compound, space group, system, functional, remark, result
"ZnMe2 adsorbed on hydroxylated wurtzite ZnO(0001), with 5.6 bridging OH per nm²", -, associative (non-dissociative) adsorption at 0.92 nm⁻², r²SCAN+rVV10, "the slab has an unscreened polarization field; at best metastable, as a reacted form is lower in r2SCAN+rVV10; a bond of the surface opens", deformation energy of the surface 1.40 eV; deformation energy of the adsorbate 1.03 eV; interaction energy of the deformed adsorbate and surface -3.54 eV; nonlocal dispersion term of the adsorption energy -0.40 eV
H2O2 on an otherwise clean Mo(110) surface, -, "coverage 0.89 per nm², reacted: split into 2 × OH (on Mo), 1 O-O bond opened", r²SCAN+rVV10, -, nonlocal dispersion term of the adsorption energy -0.25 eV
"OH-covered SiO2 (0001) surface (α-quartz model) with 9.7 silanediol-type hydroxyls per nm², counted as OH", -, "etch step (*O)2Si(OH)2 + HF(g) + H2O(g) → (*O)SiF(OH)2 + *OH + H2O(g) (HF breaking the Si-O back bond, with H2O as the proton's relay), surface unit cell of 1.44 nm²", RPBE//r²SCAN+rVV10, r2SCAN+rVV10 missed its lab check on barriers, activation barrier (from the adsorbed state) 1.94 eV; transition-state energy (relative to the separated reactants) 1.37 eV; reverse barrier (from the adsorbed products) 0.67 eV
HfTe3, P21/m, "r2SCAN structure, axes b < a < c", LAK + Boltzmann transport with a constant mean free path, "the same calculation in r2SCAN missed its lab check; without dispersion, so weakly bound layers or chains may lie too far apart; so anisotropic that a polycrystal's value can lie far from the mean; numerically unsure, as it hardly conducts in one direction", ordinary weak-field Hall coefficient at 295 K (negative if electron-like) (averaged over directions) -18.3 ×10⁻¹⁰ m³/C
gas-phase reaction W(PF3)5 → W(PF3)4 + PF3, -, -, ωB97M-V//PBE0-D3(BJ), this method missed its lab check, bond dissociation enthalpy at 298 K 187.3 kJ/mol; Gibbs energy of reaction at 298 K and 1 bar 141 kJ/mol; Gibbs energy of reaction at 500 K and 1 bar 107 kJ/mol; Gibbs energy of reaction at 700 K and 1 bar 74 kJ/mol
"(Al, Li) co-doped rutile TiO2 (2 Ti-site Al and 2 interstitial Li in 8 f.u.)", -, "minimum-energy configuration among those examined, no residual stress, sp. gr. C2, rutile parent-cell axes (a ≤ b)", PBEsol on r²SCAN+rVV10 geometries, this method missed its lab check, optical permittivity along a 5.34; optical permittivity along b 5.41; optical permittivity along c 6.45
"post-reactive complex for HfCl4 + SiH2Cl2 → Hf(SiHCl2)Cl3 + HCl (silylation, gas phase)", -, S = 0, r²SCAN-D4//ωB97X-D3(BJ), not checked against measurements, enthalpy at 298 K relative to the separated reactants 166.1 kJ/mol
(CH3)3CN surface species on a Mo5Si3(110) slab with silicon termination, -, -, rev-vdW-DF2, -, shortest bond from adsorbate N to surface Si 1.85 Å; shortest bond from adsorbate N to surface Mo 2.15 Å; C-C bond length within the adsorbate 1.53 Å; C-N bond length within the adsorbate 1.52 Å
"O vacancy near the interface of a HfO2 and SiO2 bilayer on Si(110), HfO2 outermost", -, "1.6 Å into the amorphous SiO2 from interface 2, the first interface of SiO2 with HfO2, at a site bonded to 2 Si", DFT-r2SCAN, one site in one model; shallow levels aren't counted, stable charge across the gap of Si 0.00 e
"a-InGaZnO4 (low density, 4.75 g/cc)", -, "O atom (neighbours Ga at 1.88 Å (which has 4 O), Ga at 1.90 Å (4 O), In at 2.07 Å (4 O); 2.77 Å from the defect) at an O vacancy (charge +1; the missing O was bonded to 3 In; nearest metals In at 2.0 Å, In at 2.2 Å, In at 2.3 Å, Ga at 3.3 Å and Ga at 3.7 Å)", DFT-r2SCAN, not checked against measurements; a learned potential made the glass; this form is never the stable one in HSE06, isotropic ¹⁷O hyperfine coupling -106 MHz; principal ¹⁷O hyperfine value (smallest in size) -95.0 MHz; principal ¹⁷O hyperfine value (middle in size) -96.0 MHz; principal ¹⁷O hyperfine value (largest in size) -126 MHz
GaN, -, "Vac_N–Li_Ga pair, total spin moment of 0 μB in the +1 charge state and 1 μB in the 0 charge state", DFT-r2SCAN, one charge is never the lowest (negative U); such energies were too low in their lab check, vertical emission energy if radiative (electron capture at charge +1) 0.63 eV; vertical photoionization energy (hole release from charge +1) 1.74 eV
"initially bare NiSi(010), in the setting Pnma, whose b is the shortest axis, after adsorbing 0.9 Br per nm²", -, "reaction Br(g) → Br(surface), 1.13 nm² cell", RPBE//r²SCAN+rVV10, not checked against measurements; the starting surface has a lower form, mean reaction energy (from zero up to this coverage) -2.81 eV
one N atom replacing one O atom in amorphous In-Ga-Zn oxide (In:Ga:Zn atomic ratio 2:1:3), -, "at an O site originally bonded to Ga at 1.86 Å, Zn at 1.95 Å, Ga at 1.95 Å, Fermi level at the conduction band minimum, against ½N2 and ½O2", DFT-r2SCAN, "a learned potential made the glass; not checked against measurements, and a related check on crystals missed; a single hole may be bound too weakly; one site in one model", formation energy (charge 0) 4.50 eV
bare W(110), -, "reaction Hf(OtBu)4 → Hf(OtBu)3* + OtBu* (Hf(OtBu)4 = tetrakis(tert-butoxo)hafnium) at a full inhibitor layer of trimethoxy(propyl)silane (bound by Si(nPr)(OMe)3 → SiC5H13O2* + CH2O* + ½ H2; 2.0 per nm²), 1.48 nm² cell, gas at 10 Pa", transition-state theory on optB88-vdW//r²SCAN+rVV10, "not checked against measurements; from a constrained structure, not a true saddle; the inhibitors move aside, over an unknown barrier; with estimated vibrations", log10 of the rate constant of the reaction from the adsorbed state in s⁻¹ (250 °C) -34.4
gas-phase reaction Al(iPr)Cl2 → AlCl2 + iPr, -, -, PBE0-D3(BJ), -, Al-C distance to the leaving ligand in the reactant 1.950 Å; total Wiberg-Mayer bond order to the leaving ligand 0.80; relaxed force constant of the bond that breaks 224 N/m; Bader charge on the leaving ligand in the reactant -0.68 e; electronic dissociation energy to unrelaxed fragments 337 kJ/mol
the reaction acac* + CH3OH* → Hacac* + CH3O* on Ru(10-11), -, "Hacac: acetylacetone (enol), acac: acetylacetonate", r²SCAN+rVV10//rev-vdW-DF2, not checked against measurements, reaction energy (each species adsorbed separately) -0.05 eV
CH3CH2CH3 surface species on an Al3Ta(110) slab with aluminum termination, -, -, detailed balance with unit sticking on optB88-vdW//rev-vdW-DF2, the same calculation in rev-vdW-DF2 missed its lab check on binding energies, log10 of the desorption rate constant in s⁻¹ (200 °C) 11.6; log10 of the desorption rate constant in s⁻¹ (300 °C) 12.1; log10 of the desorption rate constant in s⁻¹ (400 °C) 12.4
"4H-SiC(0001), with one H on each top Si atom", -, "etch step (*C)3SiH + HF(g) → (*C)3SiF + H2(g) (HF replacing H), 0.98 nm² cell", transition-state theory on HSE06-D3(BJ)//r²SCAN+rVV10 with a ωB97M-V cluster correction, r2SCAN+rVV10 missed its lab check on barriers; on the hexagonally stacked one of this polytype's two terraces, "log10 of the rate of crossing the barrier in s⁻¹ (from the gas at 1 Torr, per free site, 25 °C) -21.8; log10 of the rate of crossing the barrier in s⁻¹ (from the gas at 1 Torr, per free site, 250 °C) -11.0; log10 of the rate of crossing the barrier in s⁻¹ (from the gas at 1 Torr, per free site, 600 °C) -5.2"
O vacancy with added H and OH near the interface of HfO2/SiO2 on Si0.75Ge0.25(001) strained to Si, -, "in amorphous SiO2, 0.1 Å from interface 1, where SiO2 meets the top (001) surface of Si0.75Ge0.25", DFT-r2SCAN, one site in one model; shallow levels aren't counted; a lower structure may be missing, stable charge across the gap of Si0.75Ge0.25 0.00 e
second transition state in the aqueous cleavage of the Si-N bond of SiF3-N(SiH3)2 (a cluster model of silicon nitride) by F⁻ with NH4⁺, -, "3 further explicit waters, etchant at 1 mol/L, its parts already together, associative path; at this point: Si-O forms", B3LYP-D4/C-PCM, -, Si-N distance (bond to the leaving group) 1.764 Å; magnitude of the imaginary frequency 63 cm-1; Si-O distance (forming bond) 2.751 Å; angle between the forming bond and the bond to the leaving group 80 degrees
"near-interface regular Hf–O bond, a-HfO2 on a-SiO2", -, "2.1 Å into the amorphous HfO2 from interface 1, total charge 0, reaction: Hf-O + HF → Hf-F + H-O", r²SCAN + transition-state theory with a kT/h prefactor, one path at one site in one model; not checked against measurements, log10 of the zero-point-corrected forward rate per second (at 125 °C) -1.6; log10 of the zero-point-corrected forward rate per second (at 400 °C) 4.5
amorphous Ta2O5 with 4.7×10¹⁴ OH/cm², -, "bis(ethylcyclopentadienyl)ruthenium adsorbed on a full inhibitor layer of bis(dimethylamino)dimethylsilane (bound by SiMe2(NMe2)2 + H* → SiC4H12N* + C2H7N; 3.1 per nm²), 1.27 nm² surface unit cell", r²SCAN+rVV10, not checked against measurements; one patch of a glass that a learned potential made; the slab has a lower form, molecular adsorption energy (negative if bound) -0.64 eV
Si, -, "Re_Si center, lowest-energy configuration for each charge state", DD-r²SCAN, -, "isotropic principal value of the elastic dipole (positive if it expands the crystal) (charge -1, Fermi level at the valence band top) 0.4 eV"
H loss from Si3H8* to give SiH3SiHSiH3* and H* on the Si-terminated (111) facet of C54-type TiSi2 already carrying 8.8 Si adatoms per nm², -, 1.36 nm² surface supercell, harmonic transition-state theory on optB88-vdW//rev-vdW-DF2, the same calculation in rev-vdW-DF2 missed its lab check on clean surfaces' barriers, "log10 of the forward rate constant in s⁻¹ (200 °C) 3.5; log10 of the forward rate constant in s⁻¹ (300 °C) 5.0; log10 of the forward rate constant in s⁻¹ (400 °C) 6.1; log10 of the backward rate constant in s⁻¹ (300 °C, per site at unit coverages) 0.0; log10 of the reaction probability per collision from the gas (300 °C) -6.5"